Simulation summary

Crystal; Case; Method; Remark; Enthalpy of reaction at 298 K [eV]
the reaction TiF4(g) + 4 SiH3CH3(g) → TiSi2(s) + 2 SiF2(g) + 4 H2(g) + 4 CH4(g); -; CCSD(T) with measured sublimation enthalpies and rev-vdW-DF2's formation energy of the solid; -; -0.13
reaction Sc(Me-amd)3(g) + 1/3 Si3H8(g) → ScSi(s) + 3 C2H4(g) + 6 HCN(g) + 35/6 H2(g); Me-amd: N,N'-dimethylacetamidinate; ωB97M-V with measured sublimation enthalpies and rev-vdW-DF2's formation energy of the solid; this method missed its lab check; 12.14
the reaction Ru(acac)2(CO)2(g) + 11 CH3CH2OH(g) → Ru(s) + 11 CH3CHO(g) + 6 C2H4(g) + 6 H2O(g); acac: acetylacetonate; CCSD(T) with measured sublimation enthalpies; -; 7.50
the reaction Co(iPr-amd)2(g) + Si2H6(g) → CoSi2(s) + 4 CH3CCH(g) + 2 CH3CN(g) + 9 H2(g) + N2(g); iPr-amd: N,N'-diisopropylacetamidinate; ωB97M-V with measured sublimation enthalpies and rev-vdW-DF2's formation energy of the solid; this method missed its lab check; 9.18